{"compound": "BiTl2OF5", "space_group": "I4mm, #107", "system": "on the lattice of Cs2BiOF5", "method": "HSE06", "avg. NN distance rNN [Å]": 2.223, "average distance from the Tl site to its 12 nearest neighbors [Å]": 3.413}
{"compound": "TeAsCl", "space_group": "P63mc, #186", "system": "+2.4% uniaxial strain along [1-100], other dimensions held", "method": "HSE06+D3", "avg. NN distance rNN [Å]": 2.751, "min. Te–1NN distance [Å]": 2.743, "maximum first-shell bond length around tellurium [Å]": 2.761}
{"compound": "BaSrTe2", "space_group": "R-3m", "system": "+3% uniaxial strain along [11-20], other dimensions held", "method": "r2SCAN", "avg. NN distance rNN [Å]": 3.413, "min. Ba–1NN distance [Å]": 3.505, "maximum first-shell bond length around barium [Å]": 3.550}
{"compound": "Sb4GaNAs4", "space_group": "I-4, #82", "system": "on the lattice of In4GaNAs4", "method": "r2SCAN", "avg. NN distance rNN [Å]": 2.372, "mean first-shell distance ⟨R⟩ for the Sb site [Å]": 2.215}
{"compound": "AuRu2Hf3", "space_group": "P4/mmm, #123", "system": "on the lattice of Hf3Ru2Cu", "method": "r2SCAN", "avg. NN distance rNN [Å]": 2.776, "average distance from the Au site to its 8 nearest neighbors [Å]": 2.870}
{"compound": "AlIn2As2Sb", "space_group": "P3m1, #156", "system": "on the lattice of In2AlP2Sb", "method": "r2SCAN", "avg. NN distance rNN [Å]": 2.560, "average distance from the As site to its 4 nearest neighbors [Å]": 2.561}
{"compound": "Ti3Ga", "space_group": "Cmcm", "system": "on the lattice of Ti3Si", "method": "r2SCAN", "avg. NN distance rNN [Å]": 2.745, "average distance from the Ga site to its 12 nearest neighbors [Å]": 2.786}
{"compound": "CaHOBr", "space_group": "P63mc, #186", "system": "on the lattice of SrHOBr", "method": "r2SCAN", "avg. NN distance rNN [Å]": 1.859, "average distance from the Ca site to its 3 nearest neighbors [Å]": 2.485}
{"compound": "Ge6SiC", "space_group": "P3m1, #156", "system": "+1.5% biaxial strain in the (0001) plane, other dimensions held", "method": "r2SCAN", "avg. NN distance rNN [Å]": 2.283, "min. Si–1NN distance [Å]": 2.380, "maximum first-shell bond length around silicon [Å]": 2.398}
{"compound": "Sc2Co3Ga", "space_group": "R-3m", "system": "+1% uniaxial strain along [1-100], other dimensions held", "method": "r2SCAN", "avg. NN distance rNN [Å]": 2.534, "min. Ga–1NN distance [Å]": 2.402, "maximum first-shell bond length around gallium [Å]": 2.408}
{"compound": "Zn2CdS2Se", "space_group": "C222, #21", "system": "+1.5% biaxial strain in the (001) plane, other dimensions held", "method": "HSE06", "avg. NN distance rNN [Å]": 2.460, "min. Cd–1NN distance [Å]": 2.595, "maximum first-shell bond length around cadmium [Å]": 2.595}
{"compound": "fluorite thorium oxide", "system": "-2.25% uniaxial strain along [111], other dimensions held", "method": "r2SCAN", "avg. NN distance rNN [Å]": 2.380, "min. Th–1NN distance [Å]": 2.380, "maximum first-shell bond length around thorium [Å]": 2.417}
{"compound": "Be2CaPAs", "space_group": "I4mm, #107", "system": "on the lattice of SrBe2PAs", "method": "PBEsol", "avg. NN distance rNN [Å]": 2.446, "average distance from the Ca site to its 20 nearest neighbors [Å]": 3.466}
{"compound": "tetragonal hafnium dioxide", "system": "+2.4% biaxial strain in the (100) plane, other dimensions held", "method": "r2SCAN", "avg. NN distance rNN [Å]": 2.059, "min. O–1NN distance [Å]": 2.052, "maximum first-shell bond length around oxygen [Å]": 2.075}
{"compound": "Sc2ZnO", "space_group": "R3m, #160", "system": "on the lattice of MgSc2O", "method": "r2SCAN", "avg. NN distance rNN [Å]": 2.487, "average distance from the Zn site to its 12 nearest neighbors [Å]": 3.192}
{"compound": "PbHfO4", "space_group": "I-4m2, #119", "system": "on the lattice of HfSnO4", "method": "r2SCAN", "avg. NN distance rNN [Å]": 2.044, "average distance from the Pb site to its 6 nearest neighbors [Å]": 2.107}
{"compound": "BaPdAgCd", "space_group": "R3m", "system": "on the lattice of BaPdAgIn", "method": "r2SCAN", "avg. NN distance rNN [Å]": 2.899, "average distance from the Cd site to its 6 nearest neighbors [Å]": 2.789}
{"compound": "MoP", "space_group": "P-6m2", "system": "+1.5% shear strain between [11-20] and [1-100]", "method": "r2SCAN", "avg. NN distance rNN [Å]": 2.449, "min. Mo–1NN distance [Å]": 2.449, "maximum first-shell bond length around molybdenum [Å]": 2.458}
{"compound": "Pt3Cu2", "space_group": "P-3m1, #164", "system": "on the lattice of Cu2Al3", "method": "r2SCAN", "avg. NN distance rNN [Å]": 2.465, "mean first-shell distance ⟨R⟩ for the Pt site [Å]": 2.668}
{"compound": "GaAlTa8Ge2", "space_group": "P422, #89", "system": "+2.4% biaxial strain in the (001) plane, other dimensions held", "method": "r2SCAN", "avg. NN distance rNN [Å]": 2.670, "min. Ta–1NN distance [Å]": 2.725, "maximum first-shell bond length around tantalum [Å]": 3.429}
{"compound": "Sr3SiO5", "space_group": "P-43m", "system": "on the lattice of Ba3SiO5", "method": "HSE06", "avg. NN distance rNN [Å]": 2.127, "average distance from the Sr site to its 6 nearest neighbors [Å]": 2.710}
{"compound": "GaNaS2", "space_group": "I-42d, #122", "system": "on the lattice of AgGaS2", "method": "r2SCAN", "avg. NN distance rNN [Å]": 2.338, "average distance from the Na site to its 4 nearest neighbors [Å]": 2.602}
{"compound": "CoTiGe", "space_group": "P-62m, #189", "system": "-3.6% uniaxial strain along [11-20], other dimensions held", "method": "r2SCAN", "avg. NN distance rNN [Å]": 2.412, "min. Co–1NN distance [Å]": 2.325, "maximum first-shell bond length around cobalt [Å]": 2.962}
{"compound": "SiO2 (silicon dioxide)", "space_group": "P21/c, #14", "system": "+1.5% biaxial strain in the (100) plane, other dimensions held", "method": "r2SCAN", "avg. NN distance rNN [Å]": 1.612, "min. O–1NN distance [Å]": 1.610, "maximum first-shell bond length around oxygen [Å]": 1.614}